Crystal	System	Theory	Remark	Result
amorphous HfO2 (6.7 OH/nm²) after the reaction Mo(C6H6)2 → Mo(C6H6)* + C6H6	H2 adsorbed, A = 1.19 nm² per cell	r2SCAN+rVV10	one patch of a glass that a learned potential made; the precursor's own reaction is doubtful; the reference surface relaxed to a lower form	minimum adsorbate–surface H–H distance 2.42 Å; net Bader charge of the adsorbed molecule 0.00 e
amorphous SiO2 with 4.1 OH per nm²	reaction O-[C3H9Si]* + Ru(EtCp)(NC4H4) → O-Ru(NC4H4)* + [C3H9Si]EtCp (Ru(EtCp)(NC4H4) = (ethylcyclopentadienyl)(pyrrolyl)ruthenium) at a full inhibitor layer of (dimethylamino)trimethylsilane (bound by SiMe3(NMe2) + H* → SiC3H9* + C2H7N; 2.8 per nm²), less one molecule per cell,, 1.45 nm² cell, gas at 10 Pa	transition-state theory on optB88-vdW//r2SCAN+rVV10	not checked against measurements; a higher saddle may lie on the way; from a constrained structure, not a true saddle; one patch of a glass that a learned potential made; the slab has a lower form; with estimated vibrations	log10 of the rate constant from the adsorbed state in s⁻¹ at 250 °C -25.5
TiN (100), bare	reaction MoCl5 → MoCl4* + Cl* at a full inhibitor layer of acetone (bound by acetone → C3H5O* + ½ H2; 3.4 per nm²), less one molecule per cell,, at a gas pressure of 10 Pa, in a 1.78 nm² simulation cell	transition-state theory on rev-vdW-DF2//r2SCAN+rVV10	not checked against measurements; from a constrained structure, not a true saddle; the product can fall back, so it assumes a further step that takes 1 s; with estimated vibrations	log10 of the net turnover frequency in s⁻¹ at 250 °C, neglecting competing reactions -5.9; log10 of the net turnover frequency in s⁻¹ at 400 °C, neglecting competing reactions -4.4; log10 of the net turnover frequency in s⁻¹ at 550 °C, neglecting competing reactions -3.5
clean W(110)	H2O adsorbed on a full inhibitor layer of (diethylamino)trimethylsilane (bound by SiMe3(NEt2) → SiC7H18N* + ½ H2; 2.0 per nm²), A = 1.48 nm² per cell	RPBE//r2SCAN+rVV10	r2SCAN+rVV10 missed its lab check on layers' densities and losses	molecular E_ads, negative for exothermic adsorption 0.39 eV